{"compound": "monoclinic barium carbonate (100)", "space_group": "C2/m", "system": "13.5 Å thick layer", "method": "PBE", "remark": "doubtful: it includes the strain energy of another functional's geometry", "surface energy [J/m²]": 0.3}
{"compound": "rhombohedral FeAuSe2 (11-20)", "space_group": "R3m", "system": "6.2 Å thick layer", "method": "SevenNet-0 (machine-learned potential)", "remark": "doubtful: the cells may differ in a second way, such as a distortion that only some of them made, so their differences needn't come from the stated change", "surface energy [J/m²]": 0.2}
{"compound": "hexagonal Al5W (10-10)", "space_group": "P6_322", "system": "12.6 Å thick layer", "method": "EAM (force field)", "surface energy [J/m²]": 1.4}
{"compound": "orthorhombic Sn8PdPt (100)", "space_group": "C222", "system": "13.1 Å thick layer", "method": "LDA", "remark": "doubtful: it includes the strain energy of another functional's geometry", "surface energy [J/m²]": 0.9}
{"compound": "rhombohedral CuNi2Co2 (10-11)", "space_group": "R-3m", "system": "4.2 Å thick layer", "method": "EAM (force field)", "surface energy [J/m²]": 2.1}
{"compound": "rhombohedral ordered ZnSe0.4Te0.6 (11-20)", "space_group": "R3m", "system": "8.4 Å thick layer", "method": "PBEsol", "surface energy [J/m²]": 0.3}
{"compound": "monoclinic ordered PtGe0.5Si0.5 (001)", "space_group": "P2_1/c", "system": "7.3 Å thick layer", "method": "PBEsol", "surface energy [J/m²]": 1.5}
{"compound": "monoclinic ordered Ge0.5Si0.5O2 (001)", "space_group": "P2_1/c", "system": "4.7 Å thick layer", "method": "PBE+D3(BJ)", "remark": "doubtful: it includes the strain energy of another functional's geometry", "surface energy [J/m²]": 1.2}
{"compound": "TaWN2", "space_group": "Imm2", "system": "(100) surface, 5.8 Å film", "method": "PET-MAD-S 1.6 (machine-learned potential)", "surface energy [J/m²]": 2.4}
{"compound": "corundum (aluminum oxide)", "system": "(0001) face, 8.7 Å thick layer", "method": "PBE", "remark": "doubtful: it includes the strain energy of another functional's geometry", "surface energy [J/m²]": 1.6, "observed": "Al2O3 (R-3c): mean surface energy = 1 J/m² (from equilibrium with liquid nickel, sessile drop)"}
{"compound": "cubic diiridium phosphide (111)", "space_group": "Fm-3m", "system": "12.9 Å thick layer", "method": "r2SCAN+rVV10", "remark": "doubtful: it includes the strain energy of another functional's geometry", "surface energy [J/m²]": 2.4}
{"compound": "rhombohedral Cd2AsCl (11-20)", "space_group": "R3m", "system": "6.6 Å thick layer", "method": "PET-OMat-S (machine-learned potential)", "surface energy [J/m²]": 0.1}